Simulation summary

BaBi2S4 [Cmcm], on the lattice of SrBi2S4 | HSE06 | theoretical lowest direct band-gap energy E_dir 1.461 eV
Ta3ZrO6 [R-3] | PBEsol | theoretical VBM–CBM gap 0.99 eV
NaH3N3C3O3Cl [R3m] | MACE-MPA-0 (machine-learned potential) (remark: without LO-TO splitting) | highest phonon wavenumber at q = 0 (without LO–TO splitting) 3152 cm^-1
Sc3FeO [Pm-3m], -1.5% biaxial strain in the (111) plane, other dimensions held | SOGGA11 | theoretical VBM–CBM gap 0.00 eV
TaLi7O6 [R3], uniaxial strain ∥ [0001]: +1.2% | QSGW | theoretical VBM–CBM gap 8.19 eV
GaAl4N5 [Immm], (001)-plane biaxial strain: -2.4% | r2SCAN | strain-induced change in total energy 22.04 meV atom⁻¹ | average of the two in-plane principal stresses (tension taken as positive) -18.08 GPa
In4Al4SbAs7 [R3m] | HISS+SOC | electron effective mass m* 0.09 m₀
CuGaBr4 [I-4] | r2SCAN (remark: doubtful: two programs disagree under PBEsol) | a 5.796 Å